With transition-state theory on r²SCAN+rVV10 (no better than guessing on published processes), we obtain for the initial uptake of tetrakis(dimethylamido)hafnium after the inhibitor (dimethylamino)trimethylsilane (100 Pa; a layer with a one-molecule gap in each cell wherever it stays) on adsorbate-free W(110) paired with beta-Si$_{3}$N$_{4}$(0001) having 6.0 OH and 6.0 NH per square nanometre (precursor at 10 Pa) (remark: this method missed its lab check on sticking probabilities; first steps on ideal surfaces, not a film's selectivity; the slab has a lower form; this approach missed its lab check on selectivity; uptake on W(110) may be too high; uptake on hydroxylated Si3N4 is rough) a log₁₀ of the uptake-rate ratio of W(110) to hydroxylated Si$_{3}$N$_{4}$ at 150 °C of 0.0, a log₁₀ of the uptake-rate ratio of W(110) to hydroxylated Si$_{3}$N$_{4}$ at 250 °C of 0.0 and a log₁₀ of the uptake-rate ratio of W(110) to hydroxylated Si$_{3}$N$_{4}$ at 350 °C of 0.0.